PBEsol+DMFT run on Sc2Co4BCSi2 in Amm2 finished: calculated band gap Eg = 0.0 eV
GGA-PBEsol run on tetragonal Rb2Na2SeTe in P4mm, tetragonal finished: cell volume per atom = 33 Å^3/atom